Calculated properties

r2SCAN+rVV10 gives rhombohedral SrGa2As2 (R-3m) a colour parameter L* of 70, a CIELAB a* of -2, a CIELAB yellow-blue coordinate b* of -2 and a C*_ab of 3. r²SCAN gives tetragonal SrPtSn3 (I4mm) a ΔE_f of -0.65 eV atom⁻¹. r2SCAN+rVV10 gives monoclinic H6TeO6 (P2_1/c) a conduction-band effective mass of 0.61 mₑ. r²SCAN predicts that YCu4P2 (P42/mnm) has a volume-normalized absorption cross section of a small nanosphere in water (400–700 nm) of 13 μm²/μm³ and a volume-normalized absorption cross section of a small nanosphere in water (700–1350 nm) of 7.1 μm²/μm³.